| formula | space group | theory | remark | result |
|---|---|---|---|---|
| LiIn$_{2}$TiCl$_{6}$ | #2 | r²SCAN+U | - | mean spins with what they induce (Ti) 1 μB |
| perovskite RbMnF3 | Pm-3m | r²SCAN+U | - | mean spins with what they induce (Mn) 5 μB |
| CaFeGaO$_{4}$ | #63 | r²SCAN+U | - | mean spins with what they induce (Fe) 5 μB |
| terbium orthoferrite (TbFeO$_{3}$) | #62 | r²SCAN | - | mean spins with what they induce (Fe) 4.73 μB |
| Rb$_{3}$Mg$_{2}$MnCl$_{9}$ | #164 | r²SCAN+U+rVV10 | - | mean spins with what they induce (Mn) 5 μB |
| FeGe(BO3)2 | P-1 | r²SCAN+U | - | mean spins with what they induce (Fe) 4 μB |
| LaCoGaN | #129 | r²SCAN | With all its spins parallel, the crystal lies 1.1 meV per spin above this order in r2SCAN, which is far less than in the model. So its spins don't follow the model, and none of these values can be relied on | mean spins with what they induce (Co) 0.43 μB |
| LiVSi$_{2}$O$_{6}$ | #14 | r²SCAN+U | - | mean spins with what they induce (V) 2 μB |
| CuU$_{3}$O$_{10}$ | #2 | r²SCAN+U | - | mean spins with what they induce (Cu) 1 μB |
| MnSn$_{2}$F$_{6}$ | #15 | r²SCAN+U+rVV10 | - | mean spins with what they induce (Mn) 5 μB |
| Ba3NiNb2O9 | P-3m1 | r²SCAN+U | - | mean spins with what they induce (Ni) 2 μB |
| Mg$_{2}$MoO$_{4}$ | #91 | r²SCAN | - | mean spins with what they induce (Mo) 1.74 μB |
| CsKRhF6 | P312 | r²SCAN | - | mean spins with what they induce (Rh) 1 μB |
| CrIrO$_{4}$ | #65 | r²SCAN | - | mean spins with what they induce (Cr) 1.45 μB |
| TlAgFe$_{2}$I$_{8}$ | #12 | r²SCAN+U+rVV10 | - | mean spins with what they induce (Fe) 5 μB |
| AgMnAs2O7 | C2 | r²SCAN+U | - | mean spins with what they induce (Mn) 4 μB |
| MoP$_{2}$O$_{7}$ | #5 | r²SCAN+U | - | mean spins with what they induce (Mo) 2 μB |
| La$_{2}$YAs$_{2}$ | #127 | r²SCAN | - | mean spins with what they induce (La) 0.15 μB; mean spins with what they induce (Y) 0.27 μB |
| BaMnSn$_{2}$F$_{8}$ | #2 | r²SCAN+U+rVV10 | - | mean spins with what they induce (Mn) 5 μB |
| MnGe$_{3}$Br$_{8}$ | #166 | r²SCAN+U+rVV10 | - | mean spins with what they induce (Mn) 5 μB |
| BaNdMn$_{2}$O$_{5}$ | #123 | r²SCAN | - | mean spins with what they induce (Mn) 4.34 μB |
| La3Al2MoO9 | P-3m1 | r²SCAN+U | - | mean spins with what they induce (Mo) 3 μB |
| NaEuHfNbO$_{6}$ | #216 | r²SCAN+U | - | mean spins with what they induce (Eu) 6.99 μB |
| MnTaO$_{4}$ | #12 | r²SCAN+U | - | mean spins with what they induce (Mn) 4 μB |